1. C$_{4}$H$_{12}$Br$_{4}$FeP (space group #216), ε$_{biax}$ = -1% in the (001) plane: HSE06+D3 maximum spin magnetic moment on a single atom 3.948 μB, elastic strain energy 0.315 meV/atom, average in-plane stress (σ$_{xx}$ + σ$_{yy}$)/2 (tensile > 0) -0.154 GPa
2. HfNi7 (space group P-6m2), +3.6% shear strain between [1-100] and [0001]: PBEsol electronic density of states near the Fermi level (within about 0.2 eV) 1.538 states/eV per atom, maximum spin magnetic moment on a single atom 0.323 μB, elastic strain energy 2.886 meV/atom, tangential stress 2.231 GPa
3. ReRb$_{3}$H$_{6}$ (space group #225): PET-OMat-S (machine-learned potential) compression modulus 23 GPa
4. Al$_{2}$NiPt (space group #225): EAM (force field) (remark: without LO-TO splitting) highest-frequency Γ mode without LO–TO splitting 258 cm⁻¹